Relaxed structures from a DFT study of Mo on Al's site in Al2SbAs (P-4m2)

They can include metastable forms and reference structures, such as a clean host or a free molecule. Learned potentials proposed many of the starting structures, and made any amorphous part.

A periodic cell (Al23As12MoSb12, charge -1, net moment 2 μB), relaxed in DD-RSH-CAM with forces of up to 0.14 eV/Å left:
48
Lattice="-4.1789 -8.3578 -5.9181 4.1789 -8.3578 5.9181 -8.3578 4.1789 5.9181" pbc="T T T"
Mo -4.172 -6.262 -3.948
As -6.498 -6.276 -2.99
Al -6.296 -8.359 -1.656
Al -6.308 -4.191 -1.66
Al -2.03 -12.547 -1.574
Al -2.045 -8.349 -1.626
Al -2.058 -4.19 -1.627
Sb -4.183 -8.339 -0.063
Sb -4.187 -4.199 -0.065
Sb -8.342 -8.369 0.006
Sb 0.012 -8.389 0.02
Sb -8.36 -4.174 -0.012
Sb 0.004 -4.148 0.02
Sb -0.006 -16.517 0.095
Sb 0.004 -12.726 0.089
Al -4.203 -10.432 1.547
Al -4.122 -2.106 1.541
Al -0.011 -10.535 1.562
Al -8.348 -6.265 1.588
Al -4.185 -6.268 1.561
Al 0.012 -6.267 1.579
Al -8.214 -2.086 1.567
Al 0.05 -2.001 1.561
As -6.274 -10.44 2.948
As -2.115 -10.443 2.92
As -2.09 -6.269 2.929
As -2.052 -2.102 2.92
As 2.051 -10.444 2.973
As -10.42 -6.273 2.972
As -6.26 -6.278 2.96
As 2.081 -6.273 2.977
As -10.213 -2.092 2.961
As -6.165 -2.093 2.954
Al -6.317 -8.372 4.345
Al -2.103 -8.363 4.286
Al 2.137 -8.354 4.348
Al -6.261 -4.181 4.314
Al -2.09 -4.176 4.289
Al -6.265 -0.004 4.326
Al -6.328 -12.507 4.351
Sb -0.01 -8.358 5.887
Sb -4.182 -8.348 5.904
Sb -4.172 -4.18 5.916
Sb -0.001 -4.181 5.89
Al -4.242 -6.268 7.517
Al -0.169 -6.269 7.483
Al -4.199 -2.094 7.521
As -2.188 -6.257 8.908

A periodic cell (Al23As12MoSb12, charge -1, net moment 4 μB), relaxed in DD-RSH-CAM with forces of up to 0.14 eV/Å left:
48
Lattice="-4.1789 -8.3578 -5.9181 4.1789 -8.3578 5.9181 -8.3578 4.1789 5.9181" pbc="T T T"
Mo -4.168 -6.272 -4.084
As -6.485 -6.279 -2.925
Al -2.068 -12.532 -1.616
Al -6.306 -8.335 -1.603
Al -2.034 -8.327 -1.577
Al -6.326 -4.209 -1.607
Al -2.043 -4.199 -1.572
Sb -4.184 -4.181 -0.052
Sb -8.366 -8.366 0.034
Sb -4.177 -8.344 -0.044
Sb -8.385 -4.157 0.022
Sb 0.028 -4.13 0.046
Al -4.192 -10.444 1.543
Al -0.011 -10.557 1.579
Al -8.353 -6.257 1.597
Al -4.176 -6.258 1.55
Al 0.009 -6.271 1.576
Al -8.264 -2.077 1.61
Al -4.131 -2.094 1.553
Al 0.041 -1.986 1.588
As -2.115 -10.471 2.935
As -6.265 -10.448 2.934
As -6.246 -6.258 2.942
As -2.09 -6.268 2.931
As -2.061 -2.071 2.942
As 2.055 -10.483 2.969
As 2.075 -6.28 2.964
As -10.427 -6.233 2.979
As -10.234 -2.083 3.036
As -6.181 -2.088 2.959
Al -6.291 -12.525 4.318
Al -6.275 -8.359 4.298
Al -2.105 -8.369 4.287
Al 2.083 -8.375 4.308
Al -6.256 -4.179 4.319
Al -2.086 -4.169 4.293
Al -6.261 0.003 4.329
Sb -8.38 -12.429 5.882
Sb -8.349 -8.474 5.869
Sb -4.184 -8.363 5.904
Sb -0.018 -8.355 5.887
Sb -4.168 -4.182 5.916
Sb 0.003 -4.19 5.886
Sb -8.324 -4.234 5.96
Al -4.236 -6.277 7.506
Al -0.115 -6.272 7.497
Al -4.2 -2.098 7.522
As -2.167 -6.27 8.878
